Formula; Case; Method; Remark; Activation barrier from the adsorbed state [eV]; E_TS relative to separated reactants [eV]; Backward barrier from the adsorbed products [eV]; ΔE‡_overall, largest rise from any state to a subsequent one, desorption step included [eV]
α-cristobalite SiO2(101) with 4.9 single silanols per nm²; "reaction O-Mn(EtCp)* + H2O + H2O → O-Mn(OH)* + EtCpH + H2O (co-reactant's ligand exchange; following O-H* + Mn(EtCp)2 → O-Mn(EtCp)* + EtCpH; the grafted Mn is bonded to one O and one OH of the surface), 1.63 nm² cell"; HSE06-D3(BJ)//r²SCAN+rVV10; r2SCAN+rVV10 missed its lab check on barriers; 1.15; -0.52; 0.98; 1.99